BaNaP3O9 (P212121, No. 19)
functional: DFT-r2SCAN
average vibrational frequency of the sodium atoms: 176 1/cm
average vibrational frequency of the barium atoms: 97 1/cm
average vibrational frequency of the phosphorus atoms: 630 1/cm
average vibrational frequency of the oxygen atoms: 519 1/cm